Computed values

- Si solute at the Σ9(221)[1-10] STGB in fcc Ir, solute coverage of one atom per 0.89 nm²: r2SCAN (remark: not checked against measurements) surface segregation energy from a substitutional site in bulk Ir, solute at its most stable site on either fracture surface (negative if bound) -1.65 eV
- titanium at the coincidence-site-lattice interface between iridium (111) and titanium-terminated TiN(111), areal solute density 1/1.02 nm⁻², commensurate 16:13 surface cells, θ = 13.9°, ε(TiN) = 0.8%, 0.8%: r2SCAN (remark: not checked against measurements; an idealized interface, with no sites tried inside the TiN; the conductor would break within itself first) surface segregation energy E_seg^surf relative to substitution in bulk Ir, solute on the Ir fracture surface (negative if bound) -0.31 eV